1. Ru(MeCp)2/O2 thermal ALD of Ru on Ru(0001), doses: 10 Pa for 2 s then 100 Pa for 10 s, with 5 s purges: a mean-field microkinetic model on r²SCAN+rVV10//rev-vdW-DF2 (worse than guessing on published processes) (remark: this model missed its lab check; the model has no sink for the precursor's carbon, so any that stays limits growth; self-limited growth, with solid RuO2 favoured) net Ru growth per cycle (300 °C) 1.5 atoms/nm²